Relaxed structures from a DFT study of a free-standing 0.96 nm diameter [110] nanowire of RuSi (Pm-3m); 24 atoms per repeat

They can include metastable forms, forms that only their symmetry keeps from distorting, and reference structures, such as a clean host or a free molecule. Many lattices were held, and may come from another functional.

A wire (12 Ru and 12 Si atoms), relaxed in PBEsol:
24
Lattice="4.1235 0 0 0 20 0 0 -10 17.3205" pbc="T F F"
Si 2.054 3.847 4.543
Si 4.115 6.149 4.523
Ru 2.054 5.964 5.7
Ru 4.115 4.024 5.783
Ru 2.054 2.001 5.897
Ru 4.115 7.986 5.903
Si 4.117 1.91 7.163
Si 2.056 3.967 7.216
Si 4.118 6.034 7.208
Si 2.055 8.074 7.157
Ru 2.059 2.029 8.646
Ru 2.059 5.993 8.597
Ru 4.12 4.005 8.723
Ru 4.122 7.97 8.674
Si 2.058 3.966 10.113
Si 4.121 6.032 10.104
Si 4.12 1.926 10.164
Si 2.058 8.09 10.157
Ru 2.058 2.014 11.418
Ru 4.119 7.999 11.423
Ru 2.059 5.976 11.537
Ru 4.121 4.036 11.62
Si 2.059 3.852 12.798
Si 4.121 6.154 12.777

A wire (12 Ru and 12 Si atoms), relaxed in PBEsol:
24
Lattice="4.1235 0 0 0 20 0 0 -10 17.3205" pbc="T F F"
Si 2.062 3.849 4.534
Si 0 6.151 4.534
Ru 0 4.032 5.742
Ru 2.062 5.968 5.742
Ru 2.062 2.009 5.902
Ru 0 7.991 5.902
Si 0 1.921 7.162
Si 2.062 3.968 7.214
Si 0 6.032 7.214
Si 2.062 8.079 7.162
Ru 2.062 2.03 8.66
Ru 0 4.004 8.66
Ru 2.062 5.996 8.66
Ru 0 7.97 8.66
Si 2.062 3.968 10.106
Si 0 6.032 10.106
Si 0 1.921 10.158
Si 2.062 8.079 10.158
Ru 2.062 2.009 11.419
Ru 0 7.991 11.419
Ru 0 4.032 11.578
Ru 2.062 5.968 11.578
Si 2.062 3.849 12.786
Si 0 6.151 12.786

A wire (12 Ru and 12 Si atoms), relaxed in r2SCAN:
24
Lattice="4.1235 0 0 0 20 0 0 -10 17.3205" pbc="T F F"
Si 2.062 3.838 4.536
Si 0 6.162 4.536
Ru 0 4.028 5.735
Ru 2.062 5.972 5.735
Ru 2.062 1.995 5.892
Ru 0 8.005 5.892
Si 0 1.916 7.152
Si 2.062 3.96 7.211
Si 0 6.04 7.211
Si 2.062 8.084 7.152
Ru 2.062 2.019 8.66
Ru 0 4.003 8.66
Ru 2.062 5.997 8.66
Ru 0 7.981 8.66
Si 2.062 3.96 10.11
Si 0 6.04 10.11
Si 0 1.916 10.169
Si 2.062 8.084 10.169
Ru 2.062 1.995 11.428
Ru 0 8.005 11.428
Ru 0 4.028 11.585
Ru 2.062 5.972 11.585
Si 2.062 3.838 12.784
Si 0 6.162 12.784
